{"compound": "WGeSi", "space_group": "I4mm", "method": "DFT-LDA", "remark": "doubtful: it includes the strain energy of another functional's geometry", "formation energy [eV/atom]": -0.21}
{"compound": "ordered Sn0.5Ge0.5O2", "space_group": "P21/c, monoclinic", "system": "(010) surface plane, 9.3 Å thick film", "method": "DFT (PBEsol)", "EA [eV]": 6.36}
{"compound": "MoReS4", "space_group": "Cm, monoclinic", "method": "DFT (PBE)", "remark": "doubtful: it includes the strain energy of another functional's geometry", "formation energy [eV/atom]": -0.58}
{"compound": "NbMoSe4", "space_group": "P-6m2, hexagonal", "system": "point defect Ta_Nb, 1 of 4 replaced", "method": "rev-vdW-DF2", "remark": "doubtful", "unit cell dimension c [angstrom]": 12.90}
{"compound": "ordered InP0.5Sb0.5", "space_group": "P3m1, trigonal", "system": "(0001) biaxial strain, ε∥ = +0.5%", "method": "DFT (r2SCAN)", "N(E) within ~0.4 eV of EF [states/eV per atom]": 0.034}
{"compound": "NiMoP2", "space_group": "P63/mmc, hexagonal", "system": "point defect Mo_P^0, periodic cell with 32 atoms", "method": "DFT (PBEsol)", "N(E) within ~0.4 eV of EF [states/eV per atom]": 0.373}
{"compound": "BaTa3O6", "space_group": "Cm, monoclinic", "system": "point defect Ta_i^0, 30-atom simulation cell, with respect to the elemental phases", "method": "DFT (PBE)", "remark": "doubtful: it includes the strain energy of another functional's geometry", "defect formation energy [eV]": 4.54}
{"compound": "tetradymite-type Sb2SeTe2", "space_group": "R-3m", "system": "sheet, 1 layer", "method": "hybrid DFT (HSE06)", "EA [eV]": 4.14}
{"compound": "NiRu3Si8", "space_group": "Pm-3m", "method": "PET-OMat-S (machine-learned potential)", "bulk modulus [GPa]": 160}
{"compound": "Ti3Co2NiSi3", "space_group": "Amm2, orthorhombic", "system": "(110) surface plane, 7.0 Å thick film", "method": "DFT (r2SCAN)", "electron work function [eV]": 4.18}
{"compound": "ordered In0.5Ga0.5Sb", "space_group": "P3m1, trigonal", "method": "PET-MAD-S 1.6+D3(BJ) (machine-learned potential)", "formation energy [eV/atom]": -0.18}
{"compound": "Ga2AlAs3", "space_group": "P3m1, trigonal", "system": "point defect V_As^0 (next to 1 Al and 3 Ga), periodic cell with 24 atoms", "method": "DFT (PBE)", "average outward movement of the atoms coordinating the defect site [angstrom]": -0.172, "maximum host-atom displacement Δr_max [angstrom]": 0.425}
{"compound": "Si", "space_group": "Ia-3", "system": "neutral H interstitial, 32-atom cell, from the pure elements", "method": "PET-MAD-S 1.6 (machine-learned potential)", "defect formation energy [eV]": 0.70}
{"compound": "silver perrhenate", "space_group": "I41/a, tetragonal", "system": "(001) surface plane, 11.6 Å thick film", "method": "DFT (r2SCAN)", "ionization potential (IP) [eV]": 7.39}
{"compound": "rucklidgeite (PbBi2Te4)", "system": "atomically thin sheet, 1 monolayer", "method": "DFT (PBE)", "ionization potential (IP) [eV]": 4.62}
{"compound": "Al2NP", "space_group": "R3m, rhombohedral", "system": "point defect O_N, doped with 12.5% oxygen", "method": "PBE+D3(BJ)", "cell length a [angstrom]": 3.468, "unit cell dimension c [angstrom]": 17.29, "relative change in mean atomic volume [%]": 0.876}
{"compound": "GeSi2N4", "space_group": "P21/m", "method": "hybrid DFT (HSE06)", "calculated minimum direct energy gap [eV]": 5.277}
{"compound": "Cs2YAgF6", "space_group": "Fm-3m, cubic", "system": "(110) surface plane, 10.0 Å thick film", "method": "DFT (r2SCAN)", "specific surface energy [J/m2]": 0.32}
{"compound": "Ta3Ni2Si", "space_group": "Fd-3m", "system": "neutral Ta-on-Ni antisite, 24-atom cell, from the pure elements", "method": "DFT (r2SCAN)", "remark": "doubtful: it includes the strain energy of another functional's geometry", "defect formation energy [eV]": 2.12}
{"compound": "AgAlO2", "space_group": "Pna21", "system": "(010) surface, 10.3 Å film", "method": "SevenNet-l3i5+D3(BJ) (machine-learned potential)", "specific surface energy [J/m2]": 1.61}
{"compound": "wurtzite GaSb", "space_group": "P63mc", "system": "(11-20) surface, 12.8 Å film", "method": "DFT (PBE)", "remark": "doubtful: it includes the strain energy of another functional's geometry", "specific surface energy [J/m2]": 0.38}
{"compound": "ordered Sn0.5Ge0.5Sb2Te4", "space_group": "Cm, monoclinic", "method": "PET-OMat-S (machine-learned potential)", "remark": "doubtful: it includes the strain energy of another functional's geometry", "formation energy [eV/atom]": -0.13}
{"compound": "TiSi", "space_group": "Cmmm", "system": "(010) surface, 4.2 Å film", "method": "DFT (r2SCAN)", "calculated energy gap [eV]": 0.00, "experiment": "bulk TiSi (Pnma): band gap = 0 eV (metallic, no gap)"}
{"compound": "Sn3PbSi4C5Ge3", "space_group": "Pm, monoclinic", "method": "DFT-LDA", "N(E) within ~0.4 eV of EF [states/eV per atom]": 0.174}
{"compound": "In3NPSb", "space_group": "P3m1", "system": "(11-20) surface, 8.1 Å film", "method": "PET-OMAD-S (machine-learned potential)", "specific surface energy [J/m2]": 0.30}
{"compound": "ordered Si0.75Ge0.25", "space_group": "P-4m2, tetragonal", "system": "point defect Cu_i^0, periodic cell with 32 atoms", "method": "DFT (r2SCAN)", "calculated largest gap near EF [eV]": 0.338, "calculated energy gap between occupied and unoccupied states [eV]": 0.000}
{"compound": "ordered ZnSe0.5Te0.5", "space_group": "P3m1, trigonal", "system": "(11-20) surface plane, 8.3 Å thick film", "method": "DFT (PBE)", "EA [eV]": 3.50}
{"compound": "nickel", "system": "(111)-oriented slab, around 14 angstroms thick, outermost nickel swapped out for palladium", "method": "DFT (PBEsol)", "N(E) within ~0.2 eV of EF [states/eV per atom]": 1.405, "degree of spin polarisation around EF [%]": -72.65, "highest spin magnetic moment among all atomic sites [μB]": 0.732}
{"compound": "CdI2-type magnesium bromide", "space_group": "P-3m1, trigonal", "system": "atomically thin sheet, 4 monolayers", "method": "hybrid DFT (HSE06)", "ionization potential (IP) [eV]": 8.12}
{"compound": "CoCuAl", "space_group": "F-43m, cubic", "system": "point defect Pd_Cu, 1 of 8 replaced", "method": "DFT-LDA", "net μ_spin per cell [μB]": 0.024, "highest spin magnetic moment among all atomic sites [μB]": 0.006}
{"compound": "inverse Heusler Mn2RuSi", "space_group": "F-43m", "system": "(110) surface, 4.1 Å film", "method": "DFT (PBEsol)", "N(E) within ~0.2 eV of EF [states/eV per atom]": 0.794, "degree of spin polarisation around EF [%]": -19.03, "highest spin magnetic moment among all atomic sites [μB]": 3.764}
{"compound": "AgAl", "space_group": "R-3m, rhombohedral", "system": "(10-10) surface plane, 5.9 Å thick film", "method": "EAM (force field)", "specific surface energy [J/m2]": 1.11}